First-principles data

With r²SCAN, we obtain for Y10Ge3Sb3 (P-62m, #189) a reflectance at 450 nm of 43 %, a reflectance at 550 nm of 40 %, a reflectance at 633 nm of 45 % and a reflectance at 650 nm of 45 %.
With r²SCAN+rVV10, we obtain for KNaZrSe3 (C2/c) an average partial charge on potassium by Bader partitioning of 0.84 e, an average partial charge on sodium by Bader partitioning of 0.85 e, an average partial charge on zirconium by Bader partitioning of 2.00 e and an average partial charge on selenium by Bader partitioning of -1.23 e.
Calculations on Ba2AlSbTe5 (Pnma, #62) with r²SCAN+rVV10 yield a Vzz at the Ba nucleus of -1.68 ×10²¹ V/m², an EFG asymmetry (Ba) of 0.77, a magnitude of the Ba quadrupole coupling constant of 9.59 MHz, a frequency of the uppermost Ba NQR line of 5.24 MHz, a Vzz at the Al nucleus of -1.00 ×10²¹ V/m² and an EFG asymmetry (Al) of 0.80.
Calculations on Sc6PtSn2 (P-62m, #189) with r²SCAN yield a lightness in the CIE L*a*b* color space of 70, a CIE a* of -1, a b* coordinate in CIELAB colour space of 2 and a chroma (C*ab) of 2.
Calculations on Cs6BaO4 (P63mc) with r²SCAN+rVV10 yield a calculated bandgap of 2.08 eV.
Calculations on manganese(II) orthophosphate (P21/c, #14) with r²SCAN+U yield an effective density of states in the valence band at 300 K of 6.5e+20 per cm³, an energy separation to the next valence band of the same spin of 0.00 eV and a ΔE to VB top of opposite spin of 0.28 eV.
Calculations on SrMg3In2 (C2/m) with r²SCAN yield an average volume per atom of 27.5 A^3/atom.
With r²SCAN, we obtain for Mg8Ag2In (C2/m, #12) a D(EF) of 0.36 per eV per atom.
Calculations on FeNi3Pd (P-1, #2) with r²SCAN yield a magnetic moment on the iron atom of 3.18 μB.
With r²SCAN, we obtain for ScMnAu4 (P4/mmm, #123) a Vzz at the Sc nucleus of -0.26 ×10²¹ V/m², an EFG asymmetry (Sc) of 0.00, a magnitude of the Sc quadrupole coupling constant of 1.39 MHz, a frequency of the uppermost Sc NQR line of 0.299 MHz, a Vzz at the Mn nucleus of -0.70 ×10²¹ V/m² and an EFG asymmetry (Mn) of 0.00.
With r²SCAN, we obtain for Pd6PtIn (C2/m, #12) an elastic constant C44 of 70.0 GPa, an elastic constant C55 of 42.3 GPa, an elastic constant C66 of 83.7 GPa, an elastic constant C15 of -26.0 GPa, an elastic constant C25 of 5.9 GPa and an elastic constant C35 of 25.7 GPa.
Calculations on BST 50/50 (I4mm, #107) with r²SCAN yield a 5p orbital population per Ba atom (occupied states) of 5.9, a band center ε_5p − E_VBM of occupied Ba states of -10.04 eV, a 3d orbital population per Ti atom (occupied states) of 2.0, a band center ε_3d − E_VBM of occupied Ti states of -3.20 eV, a 2p orbital population per O atom (occupied states) of 5.1 and a band center ε_2p − E_VBM of occupied O states of -2.22 eV.